## pristine Si(100) in the p(2×2) buckled-dimer reconstruction after an uptake of 3.4 HCl nm⁻², recoil ejection of Cl from the surface, outward normal impulse on an outermost chlorine atom bound to 1 surface silicon atom, recoil energy 5.032 eV, one trajectory in a 1.18 nm² simulation cell at 0 K
r2SCAN molecular dynamics results
force on chlorine directed back towards the surface at 10.18 fs: 2.63 eV/Å
force on chlorine directed back towards the surface at 22.54 fs: 2.33 eV/Å
force on chlorine directed back towards the surface at 37.94 fs: 1.82 eV/Å
force on chlorine directed back towards the surface at 55.54 fs: 1.06 eV/Å
force on chlorine directed back towards the surface at 79.74 fs: 0.42 eV/Å
force on chlorine directed back towards the surface at 108.34 fs: 0.21 eV/Å